DFT results

the aqueous cleavage of the Si-O bond of Si(OH)3-OSi(CH3)3 (a cluster model of a silylated oxide or low-k film) by H3PO4 (3 further explicit waters, etchant at 1 mol/L, associative path) was studied in LC-ωPBE-D3(BJ)/SMD//B3LYP-D4 (remark: this method missed its lab check), where its free energy of the H-transfer transition state TS4 relative to the isolated reactants at 25 °C equals 72.9 kJ/mol, its G_rel of the 4th intermediate (adduct, 25 °C, separated reactants as reference) equals 73.5 kJ/mol and its relative Gibbs energy of the post-reaction complex (25 °C, separated reactants as zero) equals 27.3 kJ/mol. Within ωB97M-V/SMD//B3LYP-D4, H₃PO₄-induced splitting of Sn(OH)₃-OSn(OH)₃ (SnO₂ model cluster) at its Sn–O bond under aqueous conditions (no explicit water beyond the model, etchant concentration 1 mol·L⁻¹, initial binding of the new group at the metal) (remark: this method missed its lab check; in ωB97M-V/SMD it lies below a neighboring minimum, so is no barrier from that side; includes the metal's uptake of water; the metal may hold too few waters; forms with a further bridge, which can be much lower, were left out) is found to have a G(TS4) − G(separated reactants) for Sn-O cleavage at 25 °C of -11.9 kJ/mol. Within ωB97M-V/SMD//B3LYP-D4, the aqueous cleavage of the Si-O bond of SiF3-OAl(OH)2(H2O) (a cluster model of a silicate of Al) by HF (3 further explicit waters, etchant at 1 mol/L, associative path) (remark: this method missed its lab check; in ωB97M-V/SMD it lies below a neighboring minimum, so is no barrier from that side; includes the metal's uptake of water; the metal may hold too few waters; forms with a further bridge, which can be much lower, were left out) is found to have a free energy of the H-transfer transition state TS4 relative to the isolated reactants at 25 °C of -27.6 kJ/mol. the Si–N bond-breaking reaction between H₂PO₄⁻ and a cluster mimicking silicon nitride (Si(NH₂)₂F-N(SiH₃)₂) under aqueous conditions (3 additional explicit water molecules, 1 M etchant, associative mechanism) was studied in r2SCAN-D4/SMD//B3LYP-D4 (remark: this method missed its lab check; in ωB97M-V/SMD it lies below a neighboring minimum, so is no barrier from that side), where its free energy of the H-transfer transition state TS4 relative to the isolated reactants at 25 °C equals -39.4 kJ/mol.